Simulation summary

When a free-standing (100) film of 2 cation layers cut from monoclinic (P21/c) ZrO2 (bare) is calculated with r2SCAN+rVV10 (remark: not checked against measurements; the k-mesh can miss a band edge), the VBM depth below the mean vacuum level of the two faces is 7.62 eV, the χ (mean of both faces) is 3.69 eV and the calculated bandgap (counting any surface states) is 3.94 eV. When an unsupported 8-cation-layer (010) slab cleaved from ferroelectric o-HfO2 (Pca21) (bulk P along [001], H2O surface density of 2 per 26 Å² on each of the two faces) is calculated with r2SCAN+rVV10 (remark: the same calculation in HSE06 missed its lab check; sensitive to the arrangement of H; the k-mesh can miss a band edge), the IP (bulk VBM, average of both sides) is 7.26 eV.